First-principles data

formula & symmetry & method & magnetic moment [μB/atom] \\
\hline
orthorhombic EuYAgTe$_3$ & Cmcm & r2SCAN+rVV10 & 1.17 \\
monoclinic K(O$_2$)F$_2$ & C2/m & r2SCAN+rVV10 & 0.00 \\
Fe6O7F5 & Pm & r2SCAN+U & 0.06 \\
orthorhombic CuNi$_3$O$_6$ & Cmmm & r2SCAN+U & 0.10 \\
triclinic Ag$_2$CrF$_6$ & P$\bar{1}$ & r2SCAN+U & 0.22 \\
hexagonal La$_3$Y$_2$Sn$_3$ & P6$_3$/mcm & r²SCAN & 0.33 \\
monoclinic La$_8$Co$_2$Ir & C2/m & r²SCAN & 0.00 \\
orthorhombic Co$_5$CuAl$_6$ & Cmmm & r²SCAN & 0.00 \\
monoclinic LiY$_2$MoO$_6$ & P2$_1$/c & r2SCAN+U & 0.00 \\
orthorhombic BaPdPuSe$_3$ & Cmcm & r2SCAN+rVV10 & 0.00 \\
monoclinic Na$_3$FeSiO$_4$(BO$_3$) & P2$_1$/m & r2SCAN+U & 0.00 \\
tetragonal Sc$_2$In$_3$ & P4/m & r²SCAN & 0.07 \\
tetragonal FeSb$_2$ & I4/mcm & r²SCAN & 0.88 \\
monoclinic CaFe$_3$O(PO$_4$)$_3$ & P2$_1$/m & r2SCAN+U & 0.25 \\
CuSbO3F & P-1 & r²SCAN & 0.00 \\
tetragonal Fe$_3$Au$_2$ & I4/mmm & r²SCAN & 1.78 \\
rhombohedral Mn$_2$RuN & R3m & r²SCAN & 0.00 \\
orthorhombic LaFe$_2$B$_6$ & Immm & r²SCAN & 0.00 \\
tetragonal La$_2$YSi$_2$ & P4/mbm & r²SCAN & 0.19 \\
orthorhombic USn$_2$Se$_4$ & Pbam & r2SCAN+rVV10 & 0.29 \\
tetragonal La$_2$Co$_3$As$_4$ & P$\bar{4}$m2 & r²SCAN & 0.10 \\
monoclinic CsRb(O$_2$)Cl & Cm & r2SCAN+rVV10 & 0.20 \\
monoclinic VFePt$_3$ & C2/c & r²SCAN & 0.47 \\
tetragonal Sc$_4$MnAg$_3$ & P4/mmm & r²SCAN & 0.00 \\